hexagonal MoSSe in P-6m2, P substitutional on Se (site 1 of 2), 1 in 12 by LDA (remark: doubtful: it includes the strain energy of another functional's geometry) => substitution energy 1.13 eV
triclinic GaAl5P4Sb2 in P1, S substitutional on Sb (next to 4 Al), 1 in 4 by PET-MAD-S 1.6 (machine-learned potential) => substitution energy -1.69 eV
monoclinic Pt4Ni4Ge3Si5 in Pm, Fe substitutional on Ni (next to 4 Pt and 6 Si), 1 in 8 by GGA-PBEsol => substitution energy -0.08 eV
trigonal In2GaP2As in P3m1, Ge substitutional on As, 1 in 4 by GGA-PBE (remark: doubtful) => substitution energy 1.19 eV